First-principles data

Calculations on the reaction Rh(C2H4)2(acac)* → Rh(C2H4)2* + acac* on Rh(111) precovered with 10.2 Si per nm² (1.57 nm² cell, acac: acetylacetonate) with harmonic transition-state theory on RPBE//rev-vdW-DF2 (remark: the surface itself rearranges; a bond is so stretched that an adsorbate may be little more than its pieces; an adsorbed state may be short-lived; the saddle has no imaginary mode on a rigid slab; may be too fast, as any rise to the separated fragments isn't counted) yield a log10(k1/s⁻¹), forward step, T = 200 °C of 13.0, a log10(k1/s⁻¹), forward step, T = 300 °C of 13.1 and a log10(k1/s⁻¹), forward step, T = 400 °C of 13.1.
With r2SCAN on r2SCAN+rVV10 geometries, we obtain for a W atom (bonded to 4 N, and to O of the surface) of intact adsorbed W(NtBu)2(NMe2)2 on hydroxylated monoclinic HfO2(-111), with 2.3 terminal OH and 2.3 bridging OH per nm² (coverage 0.57 per nm²) (remark: at best metastable, as a reacted form is lower) a net Bader charge of the tungsten atom in the ground state of 2.47 e, a W Bader charge (core-hole state, incl. hole charge) of 2.23 e and an adsorbate Bader electron gain in the core-hole state (overstates charge transfer) of 0.24.
With r2SCAN with HSE06 band edges + a polaron self-interaction correction, we obtain for a lithium substitutional on aluminum (Li_{Al}) in ordered Sc0.125Al0.875N [Cm] (an ordered alloy, on the 2a site with 4 N neighbours at a mean 1.91 Å) (remark: a lower state may be missing; the host's gap may be too narrow) a trap level Et − Ev (−/2−) of 1.99 eV and a trap depth Ec − Et (−/2−) of 3.35 eV.
Calculations on a short-circuited Mo(110)/wurtzite Al0.67Sc0.33N(0001)/Mo(110) capacitor (8 cation planes thick, ordered alloy with zigzag chains of the rarer cation, bcc Mo strained to fit the film, single domain, with 1/3 F added for each outermost cation at its top interface, polarized toward the top interface) with PBEsol on r2SCAN+rVV10 geometries (remark: the same calculation in HSE06 missed its lab check) yield an n-type SBH (polarization away from the interface) of 0.78 eV, a Φn (P pointing toward the interface) of 1.11 eV, a p-type SBH (polarization away from the interface) of 2.06 eV and a hole barrier height for polarization directed toward the interface of 1.73 eV.